Calculated properties

- PbSiGe<sub>3</sub>O<sub>9</sub> in P-6c2: PBEsol electron band mass 0.78 m_e
- Na<sub>6</sub>OTe<sub>2</sub> in P-3m1: MS0 electron band mass 0.24 m_e
- ordered GaSe<sub>0.125</sub>S<sub>0.875</sub> in Cm: BLYP+D3(BJ) electron band mass 0.20 m_e
- InSiS3 in C2/m, sheet, 1 layer: rev-vdW-DF2 electron band mass 0.58 m_e
- ordered Ba<sub>2</sub>Zn<sub>0.5</sub>Hg<sub>0.5</sub>O<sub>3</sub> in Cc: PBEsol electron band mass 0.46 m_e
- Hf<sub>2</sub>TiSiC<sub>4</sub> in P3m1: PBEsol electron band mass 0.48 m_e
- ordered Cs<sub>1.5</sub>Rb<sub>0.5</sub>AgP<sub>0.5</sub>As<sub>0.5</sub> in Pm: PBEsol (remark: doubtful) electron band mass 0.41 m_e
- ordered Mg<sub>0.6</sub>Hg<sub>0.4</sub>Se in I-4m2: r²SCAN+rVV10 electron band mass 0.14 m_e
- ordered Al<sub>0.125</sub>In<sub>0.125</sub>Ga<sub>0.75</sub>Te<sub>0.75</sub>S<sub>0.25</sub> in Cm: r²SCAN+D3(BJ) electron band mass 0.42 m_e
- Rb2KTcO4 in I-4: SCAN+rVV10 electron band mass 1.68 m_e
- Ga<sub>2</sub>BN<sub>3</sub> in Amm2: rev-vdW-DF2 electron band mass 0.42 m_e
- CrSeI in P21/m, sheet, 1 layer: TM electron band mass 0.61 m_e